DFT results

formula; case; functional; remark; site-averaged initial-state O 1s CLBE shift relative to the same sites without the defect [eV]
low-density amorphous InGaZnO4 (4.75 g/cm³); "11 O atoms (those within 4 Å of the defect) at an O vacancy (charge +2; the missing O was bonded to 2 In and 2 Zn; nearest metals Zn at 1.9 Å, Zn at 2.3 Å, In at 2.3 Å, In at 3.0 Å and Zn at 3.3 Å)"; r2SCAN; "not checked against measurements; a learned potential made the glass; the structure isn't a minimum in HSE06; includes a lasting rearrangement of the glass; without the cell's charged background, about 0.2 eV higher per unit of positive charge"; 0.01